DFT results

When Ru3Pt2 (P-3m1) is calculated with LDA (remark: doubtful: it includes the strain energy of another functional's geometry), the formation energy is 0.82 eV/atom.
We ran PBE on L10 PtHg and found that its formation energy is 0.01 eV/atom.
We ran WC on LaIr3Si2 (P6/mmm) (remark: doubtful: it includes the strain energy of another functional's geometry) and found that its formation energy is -0.92 eV/atom.
We ran PBE+U on Sr5Mn5O14 (P-3m1) and found that its formation energy is -2.46 eV/atom.
When SnSi2O6 (C222) is calculated with PBE, the formation energy is -2.21 eV/atom.
When Ta3VS10 (Amm2) is calculated with AM05, the formation energy is -0.47 eV/atom.
When Ti2CO (R-3m) is calculated with PBE, the formation energy is -1.80 eV/atom.
We ran PBEsol on Sn2ZrTiO6 (P4/mmm) and found that its formation energy is -2.33 eV/atom.
When SnC3O8 (C2) is calculated with WC (remark: doubtful: it includes the strain energy of another functional's geometry), the formation energy is -1.08 eV/atom.
We ran PBE on Ga3AlO6 (R-3) (remark: doubtful: it includes the strain energy of another functional's geometry) and found that its formation energy is -2.10 eV/atom.
We ran PBEsol on MgMn2O4 (I41/a) (remark: not the ground state) and found that its formation energy is -1.99 eV/atom.
When Cd3SeTe2 (P3m1) is calculated with AM05 (remark: doubtful: it includes the strain energy of another functional's geometry), the formation energy is -0.44 eV/atom.
When Sn3As4 (Fd-3m) is calculated with PET-MAD-S 1.6 (machine-learned potential), the formation energy is 0.12 eV/atom.
We ran r²SCAN+D3(BJ) on LiAuSb (P-43m) and found that its formation energy is -0.25 eV/atom.
When In4P3As (R-3m) is calculated with PBE (remark: doubtful: it includes the strain energy of another functional's geometry), the formation energy is 0.00 eV/atom.
When AgLi2F3 (I4/mmm) is calculated with PET-MAD-S 1.6 (machine-learned potential), the formation energy is -2.34 eV/atom.
We ran optB88-vdW on B4N3P (Cm) (remark: doubtful: it includes the strain energy of another functional's geometry) and found that its formation energy is -0.66 eV/atom.
When AsGaSe2Te (R3m) is calculated with PET-OMat-S (machine-learned potential) (remark: doubtful: it includes the strain energy of another functional's geometry), the formation energy is -0.14 eV/atom.
We ran PBE on Ir2NiCoAl8 (C222) and found that its formation energy is -0.53 eV/atom.
We ran r2SCAN on RuCo3Si8 (Cmmm) (remark: doubtful: it includes the strain energy of another functional's geometry) and found that its formation energy is -0.36 eV/atom.
When CaCd2S3 (Cmmm) is calculated with PBE (remark: doubtful: it includes the strain energy of another functional's geometry), the formation energy is -0.75 eV/atom.
We ran TPSS on SrRu2HfO6 (Fm-3m) (remark: doubtful: it includes the strain energy of another functional's geometry) and found that its formation energy is -1.39 eV/atom.
We ran PBEsol on Ga6O (R-3m) and found that its formation energy is -0.32 eV/atom.
We ran PBE on Ru3PtTiSi5 (P4mm) and found that its formation energy is -0.51 eV/atom.